DFT results

When a substitutional Ga impurity at the Sb site (next to 4 Ca and 8 Sb) in CaSb2 [Fddd, No. 70] (1 of 16 replaced) is calculated with HSE06, the ΔE_sub is 0.41 eV.
When Nb substituting for Ta in TaFeRhZn [F-43m] (1 in 8) is calculated with PET-MAD-S 1.6 (machine-learned potential), the ΔE_sub is 0.23 eV.
When Si substituting for Al in RuFeAl2 [Fm-3m] (1 in 16) is calculated with PBEsol, the ΔE_sub is -0.66 eV.
We ran r2SCAN on a substitutional Cl impurity at the O site (next to 1 Mg and 2 Ni) in Ni3Mg2O8 [C2/m, No. 12] (1 of 16 replaced) and found that its ΔE_sub is 1.32 eV.
We ran PBEsol on a substitutional Sn impurity at the Rh site in RhKTe2 [R3m, No. 160] (1 of 7 replaced) and found that its ΔE_sub is 0.69 eV.
When Li substituting for Sb in tetradymite-type Sb2SeTe2 [R-3m] (1 in 14) is calculated with rVV10 (remark: doubtful), the ΔE_sub is -0.56 eV.
We ran HSE06 on a substitutional P impurity at the Te site in a sheet of GeTiTe3 (1 of 24 replaced) (remark: doubtful: the cells may be in different spin or electronic states, so their differences needn't come from the stated change) and found that its ΔE_sub is 3.83 eV.
When V substituting for Ni in L12 MnNi3 [Pm-3m] (1 in 24) is calculated with PBEsol (remark: doubtful), the ΔE_sub is -0.30 eV.
We ran PBEsol on a substitutional Sn impurity at the Cr site (site 1 of 2) in TiCr2MnSe6 [R3, No. 146] (1 of 6 replaced) and found that its ΔE_sub is 0.99 eV.
We ran r2SCAN on a substitutional In impurity at the Al site in ordered Ga0.75Al0.25Sb [C2221, No. 20] (1 of 4 replaced) and found that its ΔE_sub is 0.14 eV.
We ran PBEsol on In substituting for Cu in CuBC4N4 [P-43m] (1 in 4) and found that its ΔE_sub is 4.53 eV.
When a substitutional Ga impurity at the Cd site in ordered Cd0.2Zn0.8O [I-4m2, No. 119] (1 of 5 replaced) is calculated with MACE-MPA-0 (machine-learned potential), the ΔE_sub is -1.66 eV.
We ran HSE06 on a substitutional Sb impurity at the In site (site 3 of 3) in In2Pt3 [P63/mmc, No. 194] (1 of 16 replaced) and found that its ΔE_sub is 0.55 eV.
When a substitutional Zn impurity at the vanadium site in A15 PdV3 (1 of 24 replaced) is calculated with SevenNet-0 (machine-learned potential), the ΔE_sub is -0.23 eV.
We ran r2SCAN on a substitutional As impurity at the S site (next to 3 Sn) in Sn3ZrS4Se4 [C2/m, No. 12] (1 of 8 replaced) and found that its ΔE_sub is 1.65 eV.
When a substitutional Re impurity at the Mn site in PdPt4MnAs [P4/mmm, No. 123] (1 of 4 replaced) is calculated with r2SCAN, the ΔE_sub is 2.45 eV.
When a substitutional Cu impurity at the Rh site (site 2 of 5) in Rh14FeCr [P4/mmm, No. 123] (1 of 28 replaced) is calculated with PBEsol, the ΔE_sub is -0.05 eV.
We ran HSE06 on a substitutional Cr impurity at the Sc site in wolframite-type TaScO4 (1 of 4 replaced) and found that its ΔE_sub is 3.98 eV.
When a substitutional Nb impurity at the Zr site (3-fold site) in MoZrCN [P3, No. 143] (1 of 9 replaced) is calculated with r2SCAN, the ΔE_sub is 0.22 eV.
When N substituting for O in Li3SrNb4O12 [Im-3] (1 in 24) is calculated with r2SCAN, the ΔE_sub is 3.27 eV.
When a substitutional Bi impurity at the Se site (next to 1 Cu and 2 Sc) in CuScBaSe3 [P21/m, No. 11] (1 of 12 replaced) is calculated with vdW-DF-cx (remark: doubtful: it includes the strain energy of another functional's geometry), the ΔE_sub is 3.20 eV.
When a substitutional Ga impurity at the In site in In2Ti5 [C2/m, No. 12] (1 of 8 replaced) is calculated with MACE-MPA-0 (machine-learned potential), the ΔE_sub is -0.59 eV.
We ran optPBE-vdW on Re substituting for Mn in MnAgIn2Te4 [I-42m] (1 in 4) (remark: doubtful: it includes the strain energy of another functional's geometry) and found that its ΔE_sub is 2.68 eV.
When a substitutional Se impurity at the S site (site 3 of 4) in Ca2GeS4 [P21, No. 4] (1 of 16 replaced) is calculated with PBEsol, the ΔE_sub is 0.32 eV.